DFT results

Compound & Symmetry & Case & Functional & Remark & Result \\
\hline
Ni$_2$GaSb & Pmn2$_1$, No. 31 & -1.2% uniaxial strain along [001] & MACE-MPA-0 (machine-learned potential) & - & strain energy per atom 0.225 meV/atom; uniaxial stress (+ tensile, − compressive) -0.367 GPa \\
Y$_5$InN$_6$ & P2/m, No. 10 & - & PET-MAD-S 1.6 (machine-learned potential) & - & average volume per atom 14.4 A^3/atom \\
Y$_5$Pt$_2$Bi & I4/mcm, No. 140 & on the lattice of Y5Ni2Bi & DFT-PBE & doubtful: the average over energy may be far from the value at the Fermi level itself, and can even change the other way & density of states N(E) averaged over approximately E$_F$ ± 0.4 eV 0.898 states/eV per atom \\
ordered W$_{0.25}$Mo$_{0.75}$ & P2/m, No. 10 & -1.5% biaxial strain in the (001) plane & PET-MAD-S 1.6 (machine-learned potential) & - & strain energy per atom 7.998 meV/atom; mean in-plane normal stress in the tension-positive convention -5.435 GPa \\